Simulation summary

compound, symmetry, functional, remark, highest zone-center phonon [cm-1]
WYO4, "Cmmm, #65", r2SCAN+U, without LO-TO splitting, 828